First-principles data

Crystal; Space group; Case; Functional; Remark; Result
trigonal Ga2AlSbAs2; P3m1; ε_[11-20] = -1%, uniaxial; PBE; without LO-TO splitting; highest phonon wavenumber at q = 0 (without LO–TO splitting) 355 1/cm
trigonal ordered Ga0.5Al0.5As; P3m1; -; r2SCAN; -; calculated Eg^dir 1.194 eV
monoclinic Zn3Bi2S2Cl8; C2/m; -; PBE+D3(BJ); -; calculated Eg^dir 2.807 eV
CdZnS2; P3m1; P3m1 order with 25% unlike pairs; r2SCAN; -; atomic volume 22 Å³/atom
tetragonal hafnium oxide; -; -; PBEsol; -; electron effective mass m* 0.85 m_0
monoclinic Hg2P3Cl; C2/c; ε_[100] = +1.6%, uniaxial; HSE06@PBE; -; calculated Eg^dir 2.169 eV
orthorhombic ordered Sn0.25Ge0.75O2; Pmmm; -; LDA; -; orientationally averaged effective hole mass (harmonic average) 1.492 m_0
SnSeS; P1; -; PBE+D3(BJ); doubtful; electron effective mass m* 0.32 m_0
tetragonal Rb3CrCl6; I4/mmm; -; LDA+U; -; atomic volume 31 Å³/atom
trigonal GaAlNAs; P3m1; ε_biax = +0.8% in the (0001) plane; PBEsol; -; atomic volume 16 Å³/atom
orthorhombic ordered InOCl0.5Br0.5; Pmm2; sheared by +2.25% between the [100] and [001] axes; GW (G0W0@PBE); -; calculated Eg^dir 3.878 eV
cubic CoNiSi; F-43m; with the lattice vectors of PtNiSi; PBE; -; net magnetization 0.7 μB/atom
monoclinic Sc3Zn2CdGa3O12; Cm; ε_[010] = -3%, uniaxial; PBEsol; -; "E_strain 5.775 meV atom⁻¹; uniaxial tensile stress (negative in compression) -5.235 GPa"
orthorhombic AgCu3V2F12; Cmmm; -; r2SCAN; -; net magnetization 0.2 μB/atom
monoclinic TiPtS2Se2; P2/m; with the lattice vectors of SnPtS2Se2; rev-vdW-DF2; doubtful; electronic DOS in a window of about ±0.2 eV centered on the Fermi energy 0.349 states/eV per atom
rhombohedral ZnZrH6; R-3m; under 20 GPa; PBEsol; -; "lattice parameter a 3.205 Å; unit-cell edge length c 15.60 Å; crystallographic density Dx 5.840 g cm⁻³; average nearest-neighbor distance ⟨dNN⟩ 1.817 Å; shortest Zn nearest-neighbour distance 1.685 Å; longest Zn–X distance (X = first-shell neighbor) 1.685 Å"